Compound; Symmetry; Theory; Result
Ca2Rh2In; Immm; r2SCAN; "imaginary part of the interband dielectric function at 3 eV 11; imaginary part of the interband dielectric function at 5 eV 3.6"
Hf8C5N3; R-3m; r2SCAN; "imaginary part of the interband dielectric function at 0.5 eV 9.9; imaginary part of the interband dielectric function at 0.75 eV 3.2; imaginary part of the interband dielectric function at 1 eV 2.0; imaginary part of the interband dielectric function at 1.25 eV 3.4; imaginary part of the interband dielectric function at 1.5 eV 3.4; imaginary part of the interband dielectric function at 2 eV 4.0"
Th6Mn23-type Y6Fe23; Fm-3m; r2SCAN; "imaginary part of the interband dielectric function at 0.5 eV 85; imaginary part of the interband dielectric function at 0.75 eV 52; imaginary part of the interband dielectric function at 1 eV 34; imaginary part of the interband dielectric function at 1.25 eV 27; imaginary part of the interband dielectric function at 1.5 eV 24; imaginary part of the interband dielectric function at 2 eV 19"
ScFeBC; P4/nmm; r2SCAN; "imaginary part of the interband dielectric function at 0.5 eV 51; imaginary part of the interband dielectric function at 0.75 eV 28; imaginary part of the interband dielectric function at 1 eV 22; imaginary part of the interband dielectric function at 1.25 eV 19; imaginary part of the interband dielectric function at 1.5 eV 16; imaginary part of the interband dielectric function at 2 eV 16"
bismuth indium selenide (BiInSe2); C2/m; r2SCAN+rVV10; "imaginary part of the interband dielectric function at 0.5 eV 0.05; imaginary part of the interband dielectric function at 0.75 eV 1.8; imaginary part of the interband dielectric function at 1 eV 3.4; imaginary part of the interband dielectric function at 1.25 eV 4.0; imaginary part of the interband dielectric function at 1.5 eV 4.6; imaginary part of the interband dielectric function at 2 eV 7.0"
Sn3SeS2; P-3m1; r2SCAN+rVV10; "imaginary part of the interband dielectric function at 0.5 eV 20; imaginary part of the interband dielectric function at 0.75 eV 16; imaginary part of the interband dielectric function at 1 eV 16; imaginary part of the interband dielectric function at 1.25 eV 20; imaginary part of the interband dielectric function at 1.5 eV 23; imaginary part of the interband dielectric function at 2 eV 33"
intermetallic YMg10Ag2; Fmmm; r2SCAN; "imaginary part of the interband dielectric function at 0.5 eV 119; imaginary part of the interband dielectric function at 0.75 eV 65; imaginary part of the interband dielectric function at 1 eV 38; imaginary part of the interband dielectric function at 1.25 eV 25; imaginary part of the interband dielectric function at 1.5 eV 25; imaginary part of the interband dielectric function at 2 eV 21"
scandium niobium sulfide (ScNbS4); C2/m; r2SCAN+rVV10; "imaginary part of the interband dielectric function at 3 eV 6.1; imaginary part of the interband dielectric function at 5 eV 9.0"